DFT results

compound, symmetry, system, functional, hole effective mass (harmonic mean over directions) [m_0], strain-induced change in total energy [meV atom⁻¹], avg. in-plane stress (+ = tension) [GPa]
In₂O₆Sr₃, I4/mmm, -1.5% biaxial strain in the (001) plane, r²SCAN, 0.880, 5.998, -3.925